We ran r²SCAN+rVV10 on a top Al atom (originally bonded to 5 F) carrying 2 Br (the surface has 2 F fewer) on five-coordinate site of α-AlF3(01-12) (1.92 nm² surface cell) (remark: a state may be metastable) and found that its atoms-in-molecules (AIM) Bader charge of Al is 2.60 e, its total Bader charge of the ligands is -1.50 e, its Al atom outward displacement is 0.18 angstrom, its shortest Al-surface bond distance, d_min is 1.75 angstrom and its number of bonds still linking the Al atom to the surface is 4.
When a top Al atom (originally bonded to 3 O) carrying 3 Cl (the surface has 3 H on its O atoms) on clean amorphous Al2O3 surface (1.11 nm² surface cell) is calculated with r²SCAN+rVV10 (remark: a state may be metastable; one patch of a glass that a learned potential made), the atoms-in-molecules (AIM) Bader charge of Al is 2.53 e, the total Bader charge of the ligands is -2.49 e, the Al atom outward displacement is 0.75 angstrom, the shortest Al-surface bond distance, d_min is 1.78 angstrom and the number of bonds still linking the Al atom to the surface is 2.